DFT results

formula & functional & remark & result \\
\hline
hexagonal Ti(0001) grown on hexagonal WSe$_{2}$(0001) & r2SCAN+rVV10 & this method failed a lab check: work of separation & interfacial work of separation 1.47 J m⁻² \\
cubic CdO(100) grown on rhombohedral Al$_{2}$O$_{3}$(0001) & r2SCAN+rVV10 & - & interfacial work of separation 1.81 J m⁻²; shortest interfacial contact distance 1.77 Å; interface dipole -0.216 eV \\